{"formula": "orthorhombic KNaMnO2", "sg": "Cccm, orthorhombic", "xc": "r2SCAN+U", "mean electron mass [electron masses]": 0.42}